We ran r2SCAN+rVV10 on an inhibitor layer of butanoic acid (bound by nPrCOOH + NH2* → C4H7O2* + NH3) on amorphous Si3N4 with 4.3 NH2 and 4.3 NH per nm² (1.16 nm² cell, 0.9 molecules per nm²) (remark: one patch of a glass that a learned potential made; the slab has a lower form) and found that its average O-Si bond length to the surface is 1.71 Å, its mean qB of the largest adsorbed fragment of each molecule is -0.89 e and its change in the cell's dipole moment from the uninhibited surface (positive if its positive end points outward) is -0.04 e Å.

When a full inhibitor layer of CF3COOH (bound by CF3COOH + OH* → C2O2F3* + H2O) on SiOCH model surface of methylated a-SiO2 (2.8 Si-CH3/nm², 1.4 OH/nm²) (A = 1.45 nm², θ = 0.7 molecules nm⁻²) is calculated with r2SCAN+rVV10 (remark: another form might fill its gaps; one patch of a glass that a learned potential made; the slab may have a lower form; this layer may not form), the average O-Si bond length to the surface is 1.68 Å, the mean qB of the largest adsorbed fragment of each molecule is -0.87 e and the change in the cell's dipole moment from the uninhibited surface (positive if its positive end points outward) is -0.13 e Å.

When an inhibitor layer of butanal (bound by butanal + H* → C4H9O*) on Si(100)-(2×1), with one H on each dimer atom (1.18 nm² cell, 0.8 molecules per nm²) is calculated with r2SCAN+rVV10 (remark: this layer may not form), the average O-Si bond length to the surface is 1.65 Å, the mean qB of the largest adsorbed fragment of each molecule is -0.84 e and the change in the cell's dipole moment from the uninhibited surface (positive if its positive end points outward) is 0.09 e Å.